Computed values

According to HISS, an interstitial O2 molecule in amorphous InGaZnO4 (cooled at 270 K/ps) (at a site beside a void where it rests at charge 0 as a triplet O2 molecule, with O bonded to no metal, and O bonded to no metal, Fermi level at the conduction band minimum, against O2 gas) (remark: a learned potential made the glass; not checked against measurements, and a related check on crystals missed; without dispersion; one site in one model) has a formation energy in charge state 0 of 0.37 eV.

According to r²SCAN, tetragonal (P42/nmc) Hf0.5Zr0.5O2 with Ba on 3.12% of the cation sites and compensating vacancies on 1.56% of the O sites (clamped to the polar phase's (111) plane at +3% biaxial strain, in its own lowest orientation, one quasi-random Zr16Hf15BaO63 cell) (remark: not checked against measurements; the tetragonal cell is distorted, and is tetragonal only on average) has a mean high-frequency relative permittivity of 4.83.

According to LAK on r2SCAN geometries, an O atom (bonded to 4 In at 2.09 to 2.52 Å) in In-Ga-Zn oxide (amorphous, 2:1:3 metal atomic ratio) (melt-quench model no. 1, without defects) (remark: such values missed their lab check; a learned potential made the glass) has a ¹⁷O quadrupole coupling constant (C_Q) of 1.57 MHz.

According to a mean-field microkinetic model on r2SCAN+rVV10//rev-vdW-DF2 (worse than guessing on published processes), thermal ALD of CoSi2 on Si-terminated CoSi2(111) from Co(iPr-dad)2, then SiHCl3, then H2 (doses: 10 Pa for 2 s then 100 Pa for 10 s then 100 Pa for 10 s, with 5 s purges, iPr-dad: 1,4-diisopropyl-1,4-diazabutadiene) (remark: this model missed its lab check; growth from the precursor alone may be false; the model has no sink for the precursor's carbon, so any that stays limits growth; some by-products' volatility is assumed; no growth of CoSi2, with solid C favoured; that may be false, as this functional puts deposition too far uphill) has a net number of Co atoms deposited per unit area per cycle at 100 °C of 0.00 atoms/nm² and a net number of Si atoms deposited per unit area per cycle at 100 °C of 0.00 atoms/nm².

According to rev-vdW-DF2, Al(C2H5)3 adsorbed on Al/Sc-terminated Al3Sc(111) precovered with 10.3 Sc per nm² (1.16 nm² cell) (remark: the surface itself rearranges) has a shortest Al–Sc bond length between adsorbate and surface of 2.75 Å, a shortest C–Sc bond length between adsorbate and surface of 2.33 Å, a shortest H–Sc bond length between adsorbate and surface of 2.26 Å, an intramolecular Al–C bond length of the adsorbed species of 2.18 Å and a r(C–C) within the adsorbate of 1.53 Å.

According to RPBE//r2SCAN+rVV10, the reaction Rh* + 2 HCl(g) + 2 CO(g) → RhCl2(CO)2(g) + H2(g) at the added Rh atom (originally bonded to 3 Rh) on Rh(111) + adatom (surface unit cell of 1.55 nm²) (remark: not checked against measurements; its electronic state is in doubt; r2SCAN+rVV10's magnetism here may be an artefact) has an overall reaction energy per atom removed of -1.78 eV.

At the PBE0-D3(BJ)/SMD//B3LYP-D4 with no outer waters level, the aqueous conversion of [FeCl5(H2O)]²⁻ (octahedral, sextet) to [FeCl5]²⁻ (trigonal bipyramidal, sextet) (water gained or lost referenced to the liquid) (remark: not checked against measurements) shows a change in standard Gibbs free energy at 25 °C of -18.3 kJ mol⁻¹.

According to optB88-vdW//r2SCAN+rVV10, MoCl5 adsorbed on a full inhibitor layer of (dimethylamino)trimethylsilane (bound by SiMe3(NMe2) + H* → SiC3H9* + C2H7N; 3.0 per nm²) on hydroxylated m-ZrO2(-111) surface (4.5 bridging OH/nm²) (1.33 nm² surface unit cell) (remark: not checked against measurements) has a molecular E_ads, negative for exothermic adsorption of -0.55 eV.